compound  case  functional  lowest Wiberg bond order from Sn to the ligand's O  highest Wiberg bond order from Sn to the ligand's O  lowest Wiberg bond order from Sn to hydroxide  highest Wiberg bond order from Sn to hydroxide
[Sn(HO2)2(OH)4]²⁻ dissolved in water  octahedral, singlet, ligand bound by 2 O, protonated at O ×2; ligand, in any protonation state: peroxide  ωB97M-V/SMD//B3LYP-D4 with no outer waters  0.39  0.45  0.48  0.55